Simulation summary

Q: What does PBEsol on HSE06 geometries give for the (Y_La–N_O) defect complex in A-type lanthanum sesquioxide (charge 0, spin 1/2, on the O site with 6 La at a mean 2.73 Å, about Cs symmetry, nucleus: La with 6 O at 2.35 to 2.73 Å and 1 N at 2.87 Å, 2.87 Å from the atom with the most spin) (remark: the isotropic part lacks core polarization)?
A: The isotropic ¹³⁹La hyperfine coupling a is -15.4 MHz and the axial ¹³⁹La hyperfine coupling b (A∥ = a + 2b) is 2.53 MHz.